Crystal	System	Functional	Remark	Theoretical majority-channel Mo d gap-level centroid, E − E_VBM [eV]	Theoretical bottom of the majority-spin Mo d level in the gap, above the valence band edge [eV]	Theoretical E_top(Mo d, majority spin, in gap) − E_VBM [eV]	Filling fraction of the majority-spin Mo d state in the bandgap [%]	Mo-projected weight of the spin-majority Mo d gap state [%]
α-Ga2O3:Mo (R-3c) with 1.56% of Ga replaced by Mo (6.5 × 10^20 cm^-3)	periodic array of neutral dopants, at the undoped r2SCAN lattice, no spin-orbit coupling	LAK on r2SCAN geometries	not checked against measurements	2.67	2.63	2.75	100	79